Computed values

With TASK, we obtain for CuInNO (Pmc2_1) a density of states within about 0.2 eV of the Fermi energy of 0.520 states/eV per atom.
Calculations on Cd5SSe2Te2 (R3m) with MGGAC yield a density of states within about 0.2 eV of the Fermi energy of 0.103 states/eV per atom.
With revTPSS, we obtain for D022 niobium trialuminide (I4/mmm) (uniaxial strain ∥ [100]: -1%) a density of states within about 0.2 eV of the Fermi energy of 0.159 states/eV per atom, a Fermi-surface average of vF of 2.928 10⁵ m/s, a strain energy of 1.107 meV per atom and a uniaxial stress (tension positive) of -2.192 GPa.
Calculations on Y2Co4AlGa3 (Amm2) (constrained to the Y2Rh4AlGa3 lattice) with optB86b-vdW yield a density of states within about 0.2 eV of the Fermi energy of 0.685 states/eV per atom.